[WC] Heusler MgNi2In in Fm-3m, (110) surface, 8.6 Å film (remark: doubtful: it includes the strain energy of another functional's geometry): surface energy per unit area = 1.26 J/m2
[optPBE-vdW] ZrTa4C5 in I4/mmm, tetragonal, (001) face, 11.2 Å thin film: WF = 3.77 eV; vs experiment: Ta0.8Zr0.2C (alloy): work function = 4.01 eV (polycrystal, 1800 K, effective work function for A = 120 A/cm2/K2, vacuum hot-pressed, thermionic emission)